Computed values

## orthorhombic N3 Sc2 Ti1 (space group Immm)
r2SCAN results
electronic DOS in a window of about ±0.2 eV centered on the Fermi energy: 0.238 states/eV per atom

## rhombohedral Ag1 Cu3 In1 Mg1 (space group R3m)
WC results
electronic DOS in a window of about ±0.2 eV centered on the Fermi energy: 0.424 states/eV per atom

## antiperovskite Mn4N (space group Pm-3m), +1.5% uniaxial strain along [001], other dimensions held
LDA results
electronic DOS in a window of about ±0.2 eV centered on the Fermi energy: 1.321 states/eV per atom
spin polarization ratio near the Fermi energy: 11.09 %
highest spin magnetic moment among all atomic sites: 3.182 Bohr magnetons
experiment: unstrained Mn4N (ε, Pm-3m): ordered moment = 3.53 μB (for Mn, 300 K, corner site Mn I (0,0,0), neutron diffraction)

## tetragonal Au1 Sn2 Zr1 (space group P4/mmm), on the lattice of ZrAuGe2
LDA results
electronic DOS in a window of about ±0.2 eV centered on the Fermi energy: 0.469 states/eV per atom

## hexagonal Ge1 Hf1 Pt1 (space group P63mc)
rev-vdW-DF2 results
electronic DOS in a window of about ±0.2 eV centered on the Fermi energy: 0.256 states/eV per atom
ΔE relative to F-43m: 100.9 meV per atom

## Al4Ge (space group I4/m)
PBEsol results
electronic DOS in a window of about ±0.2 eV centered on the Fermi energy: 0.398 states/eV per atom

## cubic Rh1 Sr2 (space group Fm-3m)
LDA results
electronic DOS in a window of about ±0.2 eV centered on the Fermi energy: 0.939 states/eV per atom
average Fermi velocity: 3.333 10⁵ m/s

## B2 RuAl, -1.5% uniaxial strain along [111]
HSE06 results
electronic DOS in a window of about ±0.2 eV centered on the Fermi energy: 0.621 states/eV per atom
average Fermi velocity: 6.785 10⁵ m/s
E_strain: 3.523 meV per atom
applied uniaxial stress (σ > 0 for tension): -5.776 GPa